First-principles data

| formula | space group | system | theory | remark | principal fluorine-19 hyperfine coupling closest to zero [MHz] | intermediate-magnitude principal value of the ¹⁹F hyperfine tensor [MHz] | largest-magnitude ¹⁹F HFC tensor principal component [MHz] | core-polarization contribution to the isotropic ¹⁹F hyperfine constant [MHz] |
|---|---|---|---|---|---|---|---|---|
| monoclinic ZrO2 | P21/c | F on O's site next to Hf on Zr's site, charge 0, spin 1/2, on the O site with 3 Zr at a mean 2.09 Å, about C1 symmetry, nucleus: F with 1 Hf at 2.12 Å and 2 Zr at 2.23 to 2.29 Å, part of the defect, 2.23 Å from the atom with the most spin | hybrid DFT (HSE06) | in a test radical the isotropic part was over 25% off the all-electron value | -2.38 | -4.61 | 66.3 | -12.5 |